At the r2SCANh level, Pb3Zn3S2Se4 (Cm) shows a theoretical energy gap of 1.66 eV.
At the BEEF-vdW level, Ca3SbBrCl2 (P4/mmm) shows a bulk modulus B_0 of 31 GPa.
According to MS-PBEl, ordered Pb2SnS1.5Se1.5 (Cm) has a direction-averaged hole mass m_h (harmonic mean) of 0.141 m₀.
According to SCAN0, Li2HgSiS3Se (P1) has a theoretical energy gap of 4.24 eV.